Computed values

[PET-MAD-S 1.6 (machine-learned potential)] K2Sn2O3 (I213), +0.8% biaxial strain in the (111) plane: strain energy = 0.502 meV/atom, average in-plane stress (tensile positive) = 0.466 GPa
[rSCAN] cubic potassium metatantalate, biaxial ε∥ = +1%, (001) plane: strain energy = 3.693 meV/atom, average in-plane stress (tensile positive) = 4.905 GPa